| crystal | symmetry | system | functional | remark | direction-averaged optical dielectric constant | n$_{avg}$ (long-wavelength limit, mean over directions) |
|---|---|---|---|---|---|---|
| ordered AlP$_{0.5}$As$_{0.25}$Sb$_{0.25}$ | Pmm2, #25 | at 3 GPa | PBE | doubtful | 9.478 | 3.079 |